{"compound": "InAg2I5", "space_group": "C2", "method": "DFT-r2SCAN", "bulk modulus K [GPa]": 9}